RbSi<sub>3</sub>As<sub>3</sub> (space group Pmn2<sub>1</sub>) by HSE → theoretical VBM–CBM gap 1.44 eV
LaHCl (space group R-3m) by rev-vdW-DF2 → theoretical VBM–CBM gap 0.00 eV
Ra<sub>2</sub>YInO<sub>5</sub> (space group P2<sub>1</sub>/m) by HSE → theoretical VBM–CBM gap 3.48 eV
La<sub>2</sub>CeO<sub>5</sub> (space group Pnma) by HSE → theoretical VBM–CBM gap 3.79 eV
BaRhSi (space group P4/nmm) by r²SCAN → theoretical VBM–CBM gap 0.00 eV
LiLu<sub>2</sub>NbO<sub>6</sub> (space group Pnnm) by HSE → theoretical VBM–CBM gap 4.98 eV
Na<sub>2</sub>ThN<sub>2</sub> (space group P-3m1) by HSE → theoretical VBM–CBM gap 2.79 eV
KCrSe<sub>2</sub> (space group R-3m) by HSE → theoretical VBM–CBM gap 1.61 eV